Simulation summary

formula	symmetry	case	method	remark	result	measured
CuInSn	P42/mmc	-	r2SCAN+D3(BJ)-ATM	-	electronic density of states near the Fermi level (within about 0.2 eV) 0.307 states/eV per atom	-
rhombohedral CaAs2S4	R-3m	-	r2SCAN+D3(BJ)	-	mh* (harmonic average over directions) 1.020 m0	-
monoclinic Bi2Te3	C2/m	-	r2SCAN+D3(BJ)	-	highest Γ-point phonon frequency of the simulation cell 147.6 cm-1	-
rhombohedral TiV5C3	R3	-	SevenNet-0 (machine-learned potential)	doubtful: the cell is unstable against strain in DFT	G_VRH 66.30 GPa; polycrystalline Young's modulus (Hill) 175.6 GPa; second-order elastic constant C11 261.6 GPa; second-order elastic constant C12 93.46 GPa; second-order elastic constant C13 125.0 GPa; second-order elastic constant C33 295.0 GPa	-
tetragonal Fr5CuO2Te	P4/mmm	-	HISS	without LO-TO splitting	highest phonon wavenumber at q = 0 (without LO–TO splitting) 618 cm-1	-
Mg3Zn3S2Se4	Cm	+2% uniaxial strain along [010]	HSE06 hybrid DFT	-	a 14.89 Å; lattice constant b 4.141 Å; lattice constant c 9.569 Å; mass per unit volume 3.786 g cm⁻³; ⟨dNN⟩ 2.435 Å; shortest Se–neighbor distance in the first coordination shell 2.454 Å	-
hexagonal InGa	P-6m2	-	vdW-DF3-opt1	-	electronic density of states near the Fermi level (within about 0.2 eV) 0.444 states/eV per atom; mean Fermi velocity ⟨vF⟩ 13.16 10⁵ m/s	-
tetragonal RbPN2	I4/mcm	-	DFT (PBEsol)	-	volume 20.1 A^3/atom	-
β-BeO	-	-	DFT-LDA	-	lowest Γ-point phonon frequency excluding acoustic modes (imaginary reported as negative) 181.3 cm-1; average electronic part of the relative permittivity 3.018; n∞ (orientational average) 1.737; birefringence Δn (ne − no) -0.015	BeO (bromellite (wurtzite type), P63mc): refractive index = 1.719 (at 589 nm); BeO (bromellite, P63mc): size of the birefringence = 0.015 (at 589 nm); BeO (wurtzite, P63mc): electronic permittivity = 2.95
rhombohedral Hg5Se2Te3	R3m	uniaxial strain ∥ [1-100]: +0.75%	HSE06 hybrid DFT	-	theoretical energy gap 0.00 eV	-
cubic Mg4SiGeO8	F-43m	-	rigid-ion Morse (force field)	-	volume 10.0 A^3/atom	-
hexagonal Ti2Ag2InGa	P-6m2	-	rVV10	-	electronic density of states near the Fermi level (within about 0.2 eV) 0.959 states/eV per atom	-
tetragonal CaWS4	I4_1/a	-	DFT-LDA	-	theoretical direct gap Eg,dir 0.875 eV	-
Na4Br3Cl	Amm2	-	DFT (PBEsol)	-	volume 34.8 A^3/atom	-
Sr2FeH6	Fm-3m	-	r2SCAN meta-GGA	-	volume 11.3 A^3/atom	-
Hf2SnGeO8	Cmmm	-	DFT (PBEsol)	-	mh* (harmonic average over directions) 1.721 m0; G_VRH 106.1 GPa; polycrystalline Young's modulus (Hill) 273.7 GPa; Poisson's ratio (Hill) 0.290; longitudinal wave speed cL in a polycrystal 6.661 km/s	-